Simulation summary

Crystal, System, Method, Remark, "Height of the monolayer's topmost atom above that of the uncoated surface, excluding hydrogen atoms [Å]"
bare Re(0001), "ordered monolayer of the phosphonic acid C8H19O3P (R-PO(OH)2 → RPO3H* + ½ H2, R = octyl), 4.36 molecules per nm², 2 per cell", rev-vdW-DF2, this kind of calculation missed its lab check, 10.9
bare Ni(111), "ordered monolayer of the carboxylic acid C12H25NO2 (R-COOH → RCOO* + ½ H2, R = 11-aminoundecyl), 5.5 molecules per nm², 2 per cell", rev-vdW-DF2, this kind of calculation missed its lab check, 16.7